[r2SCAN] Sn6SiC (P3m1, #156): energy of formation = 0.50 eV per atom
[MACE-MPA-0 (machine-learned potential)] Ta2W3CN4 (P3m1, #156) (remark: without LO-TO splitting): top optical phonon = 481 cm⁻¹